Simulation summary

According to WC, rhombohedral CuGaO2 (R3m) has a density of states within about 0.2 eV of the Fermi level of 0.371 states/eV per atom and a mean Fermi velocity of 1.751 10⁵ m/s.